Simulation summary

DFT-r2SCAN run on (0001)-oriented trigonal Mn4FeGe3 surface [P-31m, no. 162] finished: WF = 4.14 eV
DFT-r2SCAN run on (10-11)-oriented AlB2-type VB2 surface finished: WF = 4.68 eV; vs experimental value: VB2 (P6/mmm): work function = 3.88 eV
DFT-r2SCAN run on (101)-oriented tetragonal Y2Si surface [I4/mmm, no. 139] finished: WF = 2.91 eV
DFT-r2SCAN run on (510)-oriented monoclinic Ti5N2 surface [C2/c, no. 15] finished: WF = 4.12 eV
DFT-r2SCAN run on (110)-oriented cubic Ta3Al2C surface [P4132, no. 213] finished: WF = 4.23 eV
DFT-r2SCAN run on (100)-oriented tetragonal UNiAs2 surface [P4/nmm, no. 129] finished: WF = 4.02 eV
DFT-r2SCAN run on (001)-oriented orthorhombic LaPtGe2 surface [Immm, no. 71] finished: WF = 2.34 eV
DFT-r2SCAN run on (310)-oriented cubic BaPdO3 surface [Pm-3m, no. 221] finished: WF = 4.84 eV
r2SCAN+rVV10 run on (110)-oriented tetragonal Cu2TeCl surface [I-42d, no. 122] finished: WF = 5.36 eV
DFT-r2SCAN run on Pr2InH2 [I4/mmm], (102) surface finished: WF = 3.23 eV
DFT-r2SCAN run on (20-21)-oriented hexagonal CaHg3 surface [P63/mmc, no. 194] finished: WF = 3.57 eV
DFT-r2SCAN run on (150)-oriented orthorhombic Hf2ZnN surface [Cmcm, no. 63] finished: WF = 3.56 eV